Calculated properties

- HCOOH* → CHOH* + O* on Ru(0001) with 1.3 hfac ligands per nm² preadsorbed, 1.59 nm² cell, hfac: hexafluoroacetylacetonate: RPBE//rev-vdW-DF2 (remark: the clean surface's cell may differ in width) transition-state energy relative to that on the clean surface, both referenced to the gas phase 0.07 eV
- decomposition of surface-bound RhCl3 to surface-bound RhCl2 and Cl on Rh(111) with 7.0 coadsorbed CH3 per nm², surface cell area 1.01 nm²: RPBE//rev-vdW-DF2 (remark: the saddle has no imaginary mode on a rigid slab; the clean surface's value is doubtful) transition-state energy relative to that on the clean surface, both referenced to the gas phase 1.88 eV
- elementary step CH3OH* → CH3* + OH* over Ir(211) at a (Cp) precoverage of 1.6 per nm², surface cell area 1.82 nm²: RPBE//rev-vdW-DF2 (remark: the clean surface's cell may differ in width) transition-state energy relative to that on the clean surface, both referenced to the gas phase 0.17 eV
- Langmuir–Hinshelwood step MoCl4* + H* → MoCl3* + HCl* on H-precovered (14.8 H per nm²), Si-terminated Mo3Si(110), surface cell area 1.35 nm²: rev-vdW-DF2 (remark: this method missed its lab check on clean surfaces' barriers; the layer rearranges into a higher form than its reference, and a lower one may exist; the clean surface's value is doubtful; the barrier may be too low, as DFT didn't follow the whole path; only an estimate, as no saddle converged) transition-state energy relative to that on the clean surface, both referenced to the gas phase 1.89 eV
- reaction Cu(hfac)2* → Cu(CF3C(O)CC(CF3)O)(hfac)* + H* on Al-terminated θ-CuAl2(001) precovered with 2.7 C2H5 per nm², 1.83 nm² cell, hfac: hexafluoroacetylacetonate: rev-vdW-DF2 (remark: this method missed its lab check on clean surfaces' barriers; the surface itself rearranges; a lower path, on which other bonds change too, may exist; it binds differently on the clean surface; further bonds break past the saddle) transition-state energy relative to that on the clean surface, both referenced to the gas phase 0.99 eV
- reaction SiH2I2* → SiH2I* + I* on Si-terminated PtSi(011) (axes b < a < c) precovered with 3.8 CH3 per nm², surface cell area 1.58 nm²: optB88-vdW//rev-vdW-DF2 (remark: the same calculation in rev-vdW-DF2 missed its lab check on clean surfaces' barriers; it binds differently on the clean surface) transition-state energy relative to that on the clean surface, both referenced to the gas phase -0.01 eV
- Ni(CH2CHCH2)2* → Ni(CH2CHCH2)(CH2CHCH)* + H* on Ni-precovered Ni/Si-terminated NiSi(111) (7.8 Ni/nm²), surface cell area 1.16 nm²: optB88-vdW//rev-vdW-DF2 (remark: the same calculation in rev-vdW-DF2 missed its lab check on clean surfaces' barriers; the barrier may be far too high, as the path may not begin at the reactant's lowest pose; a lower path, on which other bonds change too, may exist; it binds differently on the clean surface) transition-state energy relative to that on the clean surface, both referenced to the gas phase -0.61 eV
- surface reaction MoOCl4(ads) + Al(ads) → MoOCl3(ads) + AlCl(ads) on Mo(321) bearing 5.4 preadsorbed Al per nm², surface cell area 1.11 nm²: rev-vdW-DF2 (remark: this method missed its lab check on clean surfaces' barriers; the clean surface's value is doubtful; only an estimate, as no saddle converged) transition-state energy relative to that on the clean surface, both referenced to the gas phase 2.51 eV
- the reaction H2* → 2 H* on Al/Ir-terminated IrAl(110) precovered with 4.9 I per nm², 1.02 nm² cell: optB88-vdW//rev-vdW-DF2 (remark: the same calculation in rev-vdW-DF2 missed its lab check on clean surfaces' barriers; the clean surface's value is doubtful; it binds differently on the clean surface) transition-state energy relative to that on the clean surface, both referenced to the gas phase 1.00 eV
- reaction Si3H8* → SiH3SiH2* + SiH3* on the Co/Si termination of CoSi(100) precovered by Cp at 1.9 per nm², surface cell area 1.56 nm²: RPBE//rev-vdW-DF2 (remark: the clean surface's cell may differ in width) transition-state energy relative to that on the clean surface, both referenced to the gas phase 0.65 eV
- elementary step SiH3N(CH3)2* → SiH2N(CH3)2* + H* on the Si termination of NiSi2(111) at 15.6 nm⁻² Ni precoverage, surface cell area 1.15 nm²: RPBE//rev-vdW-DF2 (remark: it binds differently on the clean surface) transition-state energy relative to that on the clean surface, both referenced to the gas phase -1.02 eV
- SiHCl3* → SiHCl2* + Cl* on CsCl-type RuSi(110), Ru/Si termination, 2.1 C(CH2)3 per nm² precoverage, 0.97 nm² cell, tmm: trimethylenemethane: rev-vdW-DF2 (remark: this method missed its lab check on clean surfaces' barriers; the clean surface's value is doubtful) transition-state energy relative to that on the clean surface, both referenced to the gas phase -0.09 eV
- Ta(CH3)3Cl2* ⟶ Ta(CH3)3Cl* + Cl* on a 7.2 nm⁻² Cl-precovered, Al-terminated Al3Ta(110) surface, surface cell area 1.4 nm²: optB88-vdW//rev-vdW-DF2 (remark: the same calculation in rev-vdW-DF2 missed its lab check on clean surfaces' barriers; the layer has a lower arrangement that the search missed; the barrier may be far too high, as the path may not begin at the reactant's lowest pose; the surface itself rearranges; counts from the reactant's rearranged layer; may include a further rebuilding of the surface; only an estimate, as no saddle converged; it binds differently on the clean surface) transition-state energy relative to that on the clean surface, both referenced to the gas phase 1.35 eV
- the reaction SiH3Cl* → SiH3* + Cl* on Si-terminated NbSi2(10-12) precovered with 13.7 Si per nm², 1.53 nm² cell: r2SCAN+rVV10//rev-vdW-DF2 (remark: the same calculation in rev-vdW-DF2 missed its lab check on clean surfaces' barriers; the layer has a lower arrangement that the search missed; it binds differently on the clean surface) transition-state energy relative to that on the clean surface, both referenced to the gas phase 1.10 eV
- the reaction Co(acac)2* → Co(acac)* + acac* on Al/Co-terminated CoAl(110) precovered with 5.0 CH3 per nm², 1.6 nm² cell, acac: acetylacetonate: rev-vdW-DF2 (remark: this method missed its lab check on clean surfaces' barriers; the layer rearranges into a higher form than its reference, and a lower one may exist; the clean surface was searched harder than the layer; getting through the layer probably has a higher barrier; only an estimate, as no saddle converged; it binds differently on the clean surface) transition-state energy relative to that on the clean surface, both referenced to the gas phase 1.22 eV
- the reaction WCl6* + H* → WCl5* + HCl* on Si-terminated tetragonal WSi2(112) precovered with 7.2 H per nm², 1.24 nm² cell: RPBE//rev-vdW-DF2 (remark: the layer rearranges into a higher form than its reference, and a lower one may exist; the clean surface's value is doubtful) transition-state energy relative to that on the clean surface, both referenced to the gas phase 1.59 eV
- SiH2I2(ads) → SiHI2(ads) + H(ads) on MoSi2(112) (tetragonal, Si termination, I precoverage 5.6 nm⁻²), surface cell area 1.24 nm²: optB88-vdW//rev-vdW-DF2 (remark: the same calculation in rev-vdW-DF2 missed its lab check on clean surfaces' barriers; the barrier may be far too high, as the path may not begin at the reactant's lowest pose; the surface itself rearranges; the layer rearranges into a higher form than its reference, and a lower one may exist; the search may have missed a lower arrangement of the layer; the clean surface was searched harder than the layer) transition-state energy relative to that on the clean surface, both referenced to the gas phase 1.41 eV
- the reaction ScCp2Cl* → ScCpCl* + (Cp)* on Al/Sc-terminated Al3Sc(111) precovered with 10.3 Sc per nm², 2.03 nm² cell: RPBE//rev-vdW-DF2 (remark: the program warned about an electronic state; DFT didn't follow the whole path; it binds differently on the clean surface; the clean surface's value is doubtful) transition-state energy relative to that on the clean surface, both referenced to the gas phase -1.15 eV
- Si3H8* → SiH3SiH2SiH2* + H* step on Ni-terminated δ-Ni2Si(100), indexed with b < a < c, at an Si precoverage of 13.4 nm⁻², surface cell area 1.05 nm²: r2SCAN+rVV10//rev-vdW-DF2 (remark: the same calculation in rev-vdW-DF2 missed its lab check on clean surfaces' barriers; the surface itself rearranges; it binds differently on the clean surface) transition-state energy relative to that on the clean surface, both referenced to the gas phase 3.67 eV
- dissociative step Si2Cl6* → 2 SiCl3* on the Si-terminated TaSi2(10-12) slab precovered to 17.7 Ta nm⁻², surface cell area 1.53 nm²: rev-vdW-DF2 (remark: this method missed its lab check on clean surfaces' barriers; the layer has a lower arrangement that the search missed; only an estimate, as no saddle converged; a reactant or product has no intact minimum; it binds differently on the clean surface) transition-state energy relative to that on the clean surface, both referenced to the gas phase -1.77 eV
- SiH3CH3* dissociation to SiH2CH3* and H* on CH3CH(CH3)O-precovered (4.4 nm⁻²), Si-terminated C54-TiSi2(111), surface cell area 1.36 nm²: rev-vdW-DF2 (remark: this method missed its lab check on clean surfaces' barriers; the layer has a lower arrangement that the search missed; the saddle has no imaginary mode on a rigid slab; the surface itself rearranges; counts from the reactant's rearranged layer; the top may be too high, as its layer is in a higher form than the reactant's; the search may have missed a lower arrangement of the layer; a reactant or product has no intact minimum; it binds differently on the clean surface; the clean surface's value is doubtful) transition-state energy relative to that on the clean surface, both referenced to the gas phase 1.45 eV